ordered In0.8Ga0.2N [P21]; derived from HSE06 and from an estimate of the branch point (r2SCAN); shifted charge neutrality level (CNL) relative to the CBM 0.77 eV